compound, symmetry, theory, remark, calculated band gap [eV], observed
HgMnGa4Se8, C2, DFT-HSE06, -, 2.16, -
Al3AgLa2Ge4, P-4m2, DFT-r2SCAN, -, 0.00, -
c-zirconium(IV) nitride, I-43d, DFT-HSE06, -, 1.56, "band gap 1.6 eV (cubic Th3P4 type, direct; spectroscopy combined with theory, soft X-ray spectroscopy)"
Cr4AlNiS8, F-43m, DFT-HSE06, -, 1.76, -
GeOSe, P-4, DFT-HSE06, -, 2.73, -
VCrFe2, Cmm2, DFT-r2SCAN, -, 0.00, -
Ba2CsCl5, P21/c, r2SCAN+rVV10, -, 5.72, -
Pm2TlLiS4, Cmcm, DFT-HSE06, 4f levels left out, 2.20, -